First-principles data

According to rev-vdW-DF2//r²SCAN+rVV10, MoO2Cl2 adsorbed on a full inhibitor layer of butylphosphonic acid (bound by BuPO3H2 → PC4H10O3* + ½ H2; 5.7 per nm²) on bare Ru(0001) surface (1.57 nm² of surface per supercell) (remark: not checked against measurements; the adsorbed precursor is ionized, so this holds only at about one per cell; the reference layer relaxed to a lower form) has a non-dissociative adsorption energy (negative if bound) of -0.75 eV.

At the optB88-vdW//r²SCAN+rVV10 level, tetrakis(dimethylamido)zirconium adsorbed on a full inhibitor layer of butanethiol (bound by BuSH → C4H9S* + ½ H2; 5.6 per nm²), less one molecule per cell, on pristine (100) surface of TiN (1.78 nm² of surface per supercell) (remark: not checked against measurements; its electronic state is in doubt; the reference layer relaxed to a lower form) shows a non-dissociative adsorption energy (negative if bound) of -0.84 eV.